Simulation summary

Q: What does r2SCAN meta-GGA give for YIrPdGe2 in I-4m2?
A: The Y 4d partial density of states at the Fermi level per eV per Y atom is 0.51, the Ir 5d partial density of states at the Fermi level per eV per Ir atom is 0.76, the Pd 4d partial density of states at the Fermi level per eV per Pd atom is 0.42, the Ge 4s partial density of states at the Fermi level per eV per Ge atom is 0.027 and the Ge 4p partial density of states at the Fermi level per eV per Ge atom is 0.26.

Q: What does r2SCAN meta-GGA give for MgCuAuIn in F-43m?
A: The free-carrier plasma frequency is 8.05 eV, the rms band velocity at the Fermi level is 13.5 ×10⁵ m/s and the ρ_0 × λ is 10.6 ×10⁻¹⁶ Ω m².

Task: estimate the r2SCAN meta-GGA result for the Mössbauer hyperfine parameters of 119Sn in BaRh2SnSb in P4/nmm.
Answer: Sn IS vs. CaSnO3 or SnO2 1.83 mm/s, quadrupole splitting (QS) at the Sn site 0.91 mm/s, electric field gradient V_zz at Sn -11.0 ×10²¹ V/m² and EFG asymmetry parameter η at the Sn site 0.00

Q: What does r2SCAN+rVV10 give for KNa2AgCl4 in Cmcm?
A: The conduction-band effective mass is 0.49 mₑ.